Calculated properties

Mg5Zn2O7 (#12) (biaxial ε_∥ = +3%, (100) plane) was studied in DFT-PBE, where its computed band gap E_g equals 2.50 eV.
AlNbO4 (P-4m2) was studied in GLLB-SC, where its computed band gap E_g equals 4.22 eV.
Within PBE0@PBE, BaPbSr2Hf4O12 (#139) is found to have a computed band gap E_g of 5.63 eV.
Within PBE0@PBE, a nanosheet of GaTe (gallium monotelluride) is found to have a computed band gap E_g of 2.75 eV.
Si8C5Ge3 (Cm) was studied in DFT-PBEsol, where its computed band gap E_g equals 0.00 eV.
Within DFT-PBEsol, C14 YOs2 (biaxially strained by -4.5% in the (0001) plane, cell otherwise fixed) is found to have a computed band gap E_g of 0.00 eV. Measurements on unstrained YOs2 (C14, P63/mmc) find a band gap of 0 eV (a metal, no gap).
Within PBE0, Cu6SnMoS8 (Pm) (+1% biaxial strain in the (001) plane) is found to have a computed band gap E_g of 1.31 eV.
NaBeAs (#216) was studied in GW (G0W0 from PBEsol), where its computed band gap E_g equals 2.35 eV.